First-principles data

Calculations on Au2GaAlO4 (P-6m2) with PET-OMAD-S+D3(BJ) (machine-learned potential) (remark: without LO-TO splitting) yield a highest phonon wavenumber at q = 0 (without LO–TO splitting) of 733 1/cm.
Calculations on TiNb3C2N2 (I4/mmm) with r²SCAN yield an E_f of -1.09 eV/atom.
With HSE06, we obtain for AgCdY4 (P4/mmm) (cell parameters taken from Y4AgIn) an average DOS within approximately ±0.2 eV of the Fermi level of 1.174 states/eV per atom.
Calculations on NiAgIn4 (P4/mmm) with LAK yield an E_f of -0.07 eV/atom.
Calculations on TaNb4Mo (Cmmm) (-2% uniaxial strain along [100]) with HSE06 yield a calculated energy gap of 0.00 eV.
With r2SCAN+D3(BJ), we obtain for ClI5P3Rh3 (P31m) a volume of 24.8 Å^3/atom.
Calculations on Pd3Se4V (P-43m) with optB88-vdW yield an average DOS within approximately ±0.2 eV of the Fermi level of 1.154 states/eV per atom, an elastic stiffness c11 of 34.89 GPa, an elastic stiffness c12 of 19.07 GPa and an elastic stiffness c44 of -8.04 GPa.
Calculations on Pb2S2SeZn (C2/c) with r²SCAN yield a volume of 24.5 Å^3/atom.
With HSEsol, we obtain for Br5Li3Tl2 (C2/m) a volume of 26.8 Å^3/atom.
With r²SCAN, we obtain for Ga2STe2 (Cm) a length of lattice vector a of 7.193 angstrom, a unit-cell parameter b of 12.02 angstrom, a cell parameter along the c axis of 4.136 angstrom, a calculated density of 4.844 g/cm³ and an average nearest-neighbor distance of 2.395 angstrom.
Calculations on KP2RbZn2 (P-3m1) with r2SCAN+rVV10 yield a volume of 24.7 Å^3/atom.
Calculations on HfPtS4 (P-3m1) with PET-OMAD-S+D3(BJ) (machine-learned potential) yield a lattice thermal conductivity at room temperature, averaged over x, y and z of 32.09 W/(m·K), a lattice thermal conductivity perpendicular to the c axis at room temperature of 46.65 W/(m·K), a κL,c(300 K) of 2.985 W/(m·K) and an average lattice thermal conductivity of the isotopically pure crystal at room temperature of 33.00 W/(m·K).